| Formula | Space group | Case | Theory | Result |
|---|---|---|---|---|
| InGaBAs3 | Imm2 | Cd substituting for In, 1 in 5 | GGA-PBEsol | substitution energy 0.28 eV |
| As₈IrPd₃ | #148 | phosphorus replacing arsenic (P_{As}) (next to 1 As and 3 Pd), 1 in 16 | HSE | electronic density of states near the Fermi level (within about 0.4 eV) 0.253 states/eV per atom |
| CoMnPd₆ | #123 | neutral vacant palladium site (Va_{Pd}) (next to 4 Mn and 8 Pd), 32-atom cell | r²SCAN | electronic density of states near the Fermi level (within about 0.4 eV) 0.774 states/eV per atom; spin polarization around the Fermi energy -31.81 %; cell spin magnetic moment 32 μB; maximum site-projected spin moment 4.267 μB |
| Mo₄Nb₃Ta₄VW₄ | #38 | - | r²SCAN | ρ 13.67 g/cc; average nearest-neighbor distance 2.760 angstrom; cell length a 6.415 angstrom; lattice parameter b 6.414 angstrom; c 12.83 angstrom; mean Nb–neighbor distance (8 nearest neighbors) 2.778 angstrom |